Task: estimate the DFT-r2SCAN result for InP (F-43m) (under a constant hydrostatic pressure of 8 GPa, in tension along [111], other stresses relaxed, stress and strain counted from the hydrostatic state).
Answer: length of the most stretched In–P bond at 25% tensile strain 2.947 angstrom, length of the most stretched In–P bond at 27.5% tensile strain 3.024 angstrom and length of the most stretched In–P bond at 30% tensile strain 3.212 angstrom